DFT results

r2SCAN predicts that ScRh3P (I4mm) has a magnetic moment per atom of 0.00 Bohr magnetons per atom.

r2SCAN+rVV10 gives a (110)-oriented In4BiTe2 surface (I41/amd) a surface energy γ of 0.36 J m⁻².

r2SCAN+rVV10 predicts that Ba2Ag(PO4)2 (C2/m) has a bulk elastic modulus of 66 GPa.

r2SCAN+rVV10 predicts that TlCa2Cl5 (Cmcm) has a formation energy per atom of -2.39 eV atom⁻¹.

r2SCAN+rVV10 predicts that the (001) surface of K3OCl (Pnma) (remark: perhaps lowered by a distortion) has a surface energy γ of 0.35 J m⁻².

r2SCAN gives PrPaO4 (I41/amd) a theoretical density of 8.71 g/cm³ and an energy relative to the most stable decomposition products of 30 meV/atom.

HSE06 predicts that La3YO6 (Ia-3) has a calculated minimum vertical gap between the valence and conduction bands of 4.77 eV and a calculated E_g^SOC of 4.51 eV.

r2SCANh predicts that Ba8Ca8La8Bi7NbO48 (C2/m) has a magnetic moment per atom of 0.00 Bohr magnetons per atom.

r2SCAN predicts that a (110)-oriented Mn4Co11Ge5 surface (I4/m) has a surface energy γ of 2.21 J m⁻².

r2SCAN predicts that LaAu3Ge2 (C2/m) has a magnetic moment per atom of 0.00 Bohr magnetons per atom.

r2SCAN+rVV10 predicts that Y4CS3 (Cmmm) has a magnetic moment per atom of 0.00 Bohr magnetons per atom.

the study of a defect (r2SCAN, against HSE06's band edges) gives silicon substituting for phosphorus in Cu3POSe3 (Cm) a defect formation energy at mid-gap under the most favorable growth conditions of 2.84 eV.

RPBE predicts that a (110)-oriented Heusler Co2MnSn surface has an adsorption energy of atomic oxygen at the GGA-RPBE level of -0.441 eV.

a hydrogen-like model (on r2SCAN+rVV10's band mass) gives tin substituting for antimony in antimony telluride (R-3m) (remark: a hydrogen-like estimate) an acceptor level position above E_v of 0.00 eV and a depth ΔE of the deepest defect level from the closer of E_c and E_v of 0.00 eV.

r2SCAN gives half-Heusler lanthanum platinum bismuthide (F-43m) a theoretical density of 10.80 g/cm³, an energy relative to the most stable decomposition products of -72 meV/atom, a crystal binding energy relative to isolated atoms of 5.13 eV atom⁻¹ and a DOS at the Fermi level of 0.01 per eV per atom.

r2SCAN, for its lowest face gives Ba2NiO4 (I4/mmm) a surface energy of 0.34 J m⁻² and a WF of 3.09 eV.